Q: What does r2SCAN+U give for the CrF₆Mo(011̄2) surface [#148] (F-terminated, with 2 F beneath)?
A: The sphere-integrated magnetic moment of the topmost chromium atoms is 2.27 Bohr magnetons and the sphere-integrated magnetic moment of the topmost molybdenum atoms is 1.66 Bohr magnetons.

Q: What does DFT-r2SCAN give for the AgF₆Ir(101̄4) surface [#148] (F-terminated, with F beneath)?
A: The sphere-integrated magnetic moment of the topmost iridium atoms is 0.86 Bohr magnetons.

Q: What does r2SCAN+U give for the MgO₁₀V₄(011̄) surface [#2] (VO-terminated, with O beneath)?
A: The sphere-integrated magnetic moment of the topmost vanadium atoms is 0.68 Bohr magnetons.

Q: What does DFT-r2SCAN give for the (211) surface of Fe5Si3 [Im-3m] (ending in half a plane of Fe2Si2 over Fe3Si)?
A: The sphere-integrated magnetic moment of the topmost iron atoms is 2.55 Bohr magnetons.

Q: What does DFT-r2SCAN give for the NiPt(101̄1) surface [#166] (terminated by half a plane of Ni, with Pt beneath)?
A: The sphere-integrated magnetic moment of the topmost nickel atoms is 1.12 Bohr magnetons.

Task: estimate the r2SCAN+U+rVV10 result for the Br₉K₃Mo₂(0001) surface [#176] (K-terminated, with 3 Br beneath).
Answer: sphere-integrated magnetic moment of the topmost molybdenum atoms 2.22 Bohr magnetons

Task: estimate the DFT-r2SCAN result for the Al₇Si₅U₄(112) surface [#139] (Al7Si5U4-terminated, with Al7Si5U4 beneath).
Answer: sphere-integrated magnetic moment of the topmost uranium atoms 2.34 Bohr magnetons

Task: estimate the DFT-r2SCAN result for the Fe₂Se₄V(201̄) surface [#12] (Se-terminated, with Se and Fe beneath).
Answer: sphere-integrated magnetic moment of the topmost iron atoms 3.20 Bohr magnetons and sphere-integrated magnetic moment of the topmost vanadium atoms 1.91 Bohr magnetons

Task: estimate the DFT-r2SCAN result for the Co₂Ga₃Mn(100) surface [#123] (terminated by half a plane of MnCo₂, with 3 Ga beneath).
Answer: sphere-integrated magnetic moment of the topmost manganese atoms 3.87 Bohr magnetons and sphere-integrated magnetic moment of the topmost cobalt atoms 1.69 Bohr magnetons

Q: What does DFT-r2SCAN give for the Co₅Ga₆(001) surface [#71] (Co-terminated, with CoGa₂ beneath)?
A: The sphere-integrated magnetic moment of the topmost cobalt atoms is 1.33 Bohr magnetons.

Q: What does DFT-r2SCAN give for the GaGd(010) surface [#63] (Gd-terminated, with Ga beneath)?
A: The sphere-integrated magnetic moment of the topmost gadolinium atoms is 7.14 Bohr magnetons.

Q: What does DFT-r2SCAN give for the (001) surface of Ce3B2N4 [Immm] (ending in Ce over 2 N)?
A: The sphere-integrated magnetic moment of the topmost cerium atoms is 0.79 Bohr magnetons.

Q: What does r2SCAN+rVV10 give for the 1T-S₂V(011̄3) surface (S-terminated, with V beneath)?
A: The sphere-integrated magnetic moment of the topmost vanadium atoms is 0.61 Bohr magnetons.

Q: What does DFT-r2SCAN give for the Cu3Au-type Mn₃Rh(110) surface (terminated by half a plane of MnRh, with 2 Mn beneath)?
A: The sphere-integrated magnetic moment of the topmost manganese atoms is 4.06 Bohr magnetons.

Q: What does DFT-r2SCAN give for the BCo₄U(101̄2) surface [#191] (Co-terminated, with CoB beneath)?
A: The sphere-integrated magnetic moment of the topmost cobalt atoms is 0.81 Bohr magnetons.

Q: What does DFT-r2SCAN give for the (110) surface of Ta4VMn5 [P4/mmm] (ending in Ta4VMn5 over Ta4VMn5)?
A: The sphere-integrated magnetic moment of the topmost tantalum atoms is 0.58 Bohr magnetons and the sphere-integrated magnetic moment of the topmost vanadium atoms is 2.22 Bohr magnetons.

Q: What does DFT-r2SCAN give for the (001) surface of YbSe2 [P4/nmm] (ending in Se over Yb)?
A: The sphere-integrated magnetic moment of the topmost ytterbium atoms is 0.52 Bohr magnetons.

Task: estimate the r2SCAN+U result for the CuF₄Ni(010) surface [#14] (terminated by 2 F, with CuNi beneath).
Answer: sphere-integrated magnetic moment of the topmost copper atoms 0.76 Bohr magnetons and sphere-integrated magnetic moment of the topmost nickel atoms 1.73 Bohr magnetons

Q: What does r2SCAN+U give for the Ba₂CoF₆(102) surface [#139] (terminated by half a plane of F, with Ba beneath)?
A: The sphere-integrated magnetic moment of the topmost cobalt atoms is 2.55 Bohr magnetons.

Q: What does r2SCAN+U give for the (112) surface of La5MnOs3O16 [P-1] (ending in half a plane of O over O)?
A: The sphere-integrated magnetic moment of the topmost osmium atoms is 0.64 Bohr magnetons and the sphere-integrated magnetic moment of the topmost manganese atoms is 4.01 Bohr magnetons.

Task: estimate the r2SCAN+U result for the (01-12) surface of CoHfF6 [R-3m] (ending in half a plane of F over CoHfF4).
Answer: sphere-integrated magnetic moment of the topmost cobalt atoms 2.62 Bohr magnetons

Task: estimate the DFT-r2SCAN result for the perovskite FeO₃Sr(110) surface (terminated by half a plane of O, with SrFeO beneath).
Answer: sphere-integrated magnetic moment of the topmost iron atoms 2.81 Bohr magnetons

Task: estimate the r2SCAN+U result for the (10-2) surface of CoB2S4O16 [P21/c] (ending in half a plane of O over half a plane of O and S).
Answer: sphere-integrated magnetic moment of the topmost cobalt atoms 2.60 Bohr magnetons

Q: What does r2SCAN+U give for the O₄TaV(001) surface [#13] (terminated by 2 O, with TaV beneath)?
A: The sphere-integrated magnetic moment of the topmost vanadium atoms is 1.48 Bohr magnetons.

Q: What does DFT-r2SCAN give for the FeGa₂Zr₆(101̄0) surface [#189] (Zr-terminated, with Ga beneath)?
A: The sphere-integrated magnetic moment of the topmost iron atoms is 1.20 Bohr magnetons.

Q: What does DFT-r2SCAN give for the (110) surface of Cu2MnGeSe4 [Pmn21] (ending in MnSe over CuSe)?
A: The sphere-integrated magnetic moment of the topmost manganese atoms is 4.23 Bohr magnetons.

Task: estimate the DFT-r2SCAN result for the Fe₅Si(011̄2) surface [#164] (Fe₅Si-terminated, with Fe₅Si beneath).
Answer: sphere-integrated magnetic moment of the topmost iron atoms 2.83 Bohr magnetons

Q: What does DFT-r2SCAN give for the ErSiTi(101) surface [#129] (terminated by half a plane of Si, with Ti beneath) (remark: 4f moments left out)?
A: The sphere-integrated magnetic moment of the topmost titanium atoms is 0.60 Bohr magnetons.

Q: What does r2SCAN+U give for the MnO₆SbV(001) surface [#60] (O-terminated, with O and O beneath)?
A: The sphere-integrated magnetic moment of the topmost manganese atoms is 4.07 Bohr magnetons.

Q: What does DFT-r2SCAN give for the CuFeLaMgO₆(010) surface [#7] (O-terminated, with O and La beneath)?
A: The sphere-integrated magnetic moment of the topmost copper atoms is 0.03 Bohr magnetons and the sphere-integrated magnetic moment of the topmost iron atoms is 2.73 Bohr magnetons.

Q: What does DFT-r2SCAN give for the Bi₂CaO₆Rh(101̄) surface [#14] (terminated by 2 O, with O beneath)?
A: The sphere-integrated magnetic moment of the topmost rhodium atoms is 0.50 Bohr magnetons.

Task: estimate the DFT-r2SCAN result for the D03 Fe₃Ga(111) surface [#225] (terminated by half a plane of Fe, with Fe and Ga beneath).
Answer: sphere-integrated magnetic moment of the topmost iron atoms 2.88 Bohr magnetons